Crystal	Space group	System	Method	Remark	Bulk modulus B_0 [GPa]
ReCoGe	P-62m, no. 189	-	PBEsol	-	268
W2IrPt	Pmmm	-	r²SCAN	-	337
Ta3MoN2	P-3m1	P-3m1 order with 25% unlike pairs	PBEsol	-	286
Au5NiAs	P4/mmm	-	HSE06	-	118
ZrMnRh2	P4/mmm	-	SevenNet-l3i5 (machine-learned potential)	-	172
V8Ge	I4/mmm, no. 139	-	PBEsol	-	194
CaMnAl6	P4/mmm	-	HSE06	doubtful	63
ZrSeTe	C2/m, no. 12	-	rVV10	-	30
TiMnPd6	P4/mmm, no. 123	at 10 GPa	HSE06	-	213
MnV5Cr2	I4/mmm, no. 139	on the lattice of TiV5Cr2	PBEsol	-	180
ZrRhPdAg	Pmmm, no. 47	-	PBEsol	-	187
manganese gallium sulfide	P-3m1, no. 164	-	r2SCAN+rVV10	not the ground state	43